## low-density amorphous structure of InGaZnO4 at 5.24 grams per cubic centimetre, O vacancy (charge +1; the missing O was bonded to 1 In, 1 Ga and 1 Zn; nearest metals Ga at 1.6 Å, Zn at 2.4 Å, In at 3.3 Å, Zn at 3.3 Å and Zn at 3.4 Å)
r2SCAN meta-GGA results
remark: not checked against measurements; a learned potential made the glass; this form is never the stable one in HSE06
standard deviation of the complete electron paramagnetic resonance line shape from hyperfine coupling to indium, gallium and hydrogen nuclei: 100.5 mT
RMS field spread σB of the whole In, Ga and H EPR hyperfine pattern about its center of gravity (largest single-nucleus contribution excluded): 9.9 mT
spin-density participation ratio normalised to a cell of about 170 atoms: 0.029